Computed values

## AgZnAlTe3 (space group Cm)
PBEsol results
Debye temperature Θ$_D$ from the average sound velocity: 201.4 K